r²SCAN run on Al2ZnBa in R-3m, no. 166 finished: per-atom electron population of the occupied Ba(5p) states = 6.0, occupied Ba 5p band center relative to the Fermi level = -13.75 eV, per-atom electron population of the occupied Zn(3d) states = 9.9, occupied Zn 3d band center relative to the Fermi level = -7.78 eV, per-atom electron population of the occupied Al(3p) states = 2.8, occupied Al 3p band center relative to the Fermi level = -2.54 eV
r²SCAN run on W14NbZr in Cmmm, no. 65 finished: per-atom electron population of the occupied Zr(4d) states = 3.3, occupied Zr 4d band center relative to the Fermi level = -2.36 eV, per-atom electron population of the occupied Nb(4d) states = 4.2, occupied Nb 4d band center relative to the Fermi level = -2.50 eV, per-atom electron population of the occupied W(5d) states = 4.9, occupied W 5d band center relative to the Fermi level = -2.86 eV
r2SCAN+U run on WCe4O10 in I4/m, no. 87 finished: per-atom electron population of the occupied Ce(5d) states = 1.3, VBM-referenced center of mass of the occupied Ce 5d partial DOS = -3.86 eV, per-atom electron population of the occupied Ce(4f) states = 0.8, VBM-referenced center of mass of the occupied Ce 4f partial DOS = -2.17 eV, per-atom electron population of the occupied W(5d) states = 3.5, VBM-referenced center of mass of the occupied W 5d partial DOS = -3.03 eV
r²SCAN run on NbInCaO5 in C2/c, no. 15 finished: per-atom electron population of the occupied O(2p) states = 5.0, VBM-referenced center of mass of the occupied O 2p partial DOS = -2.03 eV
r²SCAN run on SnGa2Zn2 in I4/mmm, no. 139 finished: per-atom electron population of the occupied Sn(5s) states = 1.6, occupied Sn 5s band center relative to the Fermi level = -6.26 eV, per-atom electron population of the occupied Sn(5p) states = 2.1, occupied Sn 5p band center relative to the Fermi level = -3.63 eV
r²SCAN run on Nb4Ti3BaO17 in Cmcm, no. 63 finished: per-atom electron population of the occupied Ba(5p) states = 5.9, VBM-referenced center of mass of the occupied Ba 5p partial DOS = -10.62 eV, per-atom electron population of the occupied Ti(3d) states = 1.9, VBM-referenced center of mass of the occupied Ti 3d partial DOS = -3.24 eV, per-atom electron population of the occupied Nb(4d) states = 2.5, VBM-referenced center of mass of the occupied Nb 4d partial DOS = -3.94 eV
r2SCAN+U run on Li4FeO9P2 in C2/m, no. 12 finished: per-atom electron population of the occupied Fe(3d) states = 5.6, occupied Fe 3d band center relative to the Fermi level = -6.08 eV, per-atom electron population of the occupied P(3p) states = 1.1, occupied P 3p band center relative to the Fermi level = -5.15 eV, per-atom electron population of the occupied O(2p) states = 5.1, occupied O 2p band center relative to the Fermi level = -3.03 eV
r²SCAN run on InAgMg2 in Pmm2, no. 25 finished: per-atom electron population of the occupied Ag(4d) states = 9.9, occupied Ag 4d band center relative to the Fermi level = -5.25 eV, per-atom electron population of the occupied In(5s) states = 1.5, occupied In 5s band center relative to the Fermi level = -5.81 eV, per-atom electron population of the occupied In(5p) states = 3.2, occupied In 5p band center relative to the Fermi level = -3.02 eV
r²SCAN run on YLa2C6 in C2/m, no. 12 finished: per-atom electron population of the occupied La(5d) states = 1.7, occupied La 5d band center relative to the Fermi level = -3.72 eV, per-atom electron population of the occupied La(4f) states = 0.2, occupied La 4f band center relative to the Fermi level = -2.69 eV, per-atom electron population of the occupied Y(4d) states = 1.7, occupied Y 4d band center relative to the Fermi level = -4.01 eV
r²SCAN run on In6IrMg12 in R-3, no. 148 finished: per-atom electron population of the occupied Ir(5d) states = 8.5, occupied Ir 5d band center relative to the Fermi level = -2.69 eV, per-atom electron population of the occupied In(5s) states = 1.5, occupied In 5s band center relative to the Fermi level = -5.85 eV, per-atom electron population of the occupied In(5p) states = 3.2, occupied In 5p band center relative to the Fermi level = -3.08 eV
r²SCAN run on Ge2N3H in Cmc21 finished: per-atom electron population of the occupied H(1s) states = 0.4, VBM-referenced center of mass of the occupied H 1s partial DOS = -5.61 eV
r²SCAN run on PtCaH6 in R-3m, no. 166 finished: per-atom electron population of the occupied Pt(5d) states = 8.8, VBM-referenced center of mass of the occupied Pt 5d partial DOS = -3.51 eV, per-atom electron population of the occupied H(1s) states = 1.3, VBM-referenced center of mass of the occupied H 1s partial DOS = -3.29 eV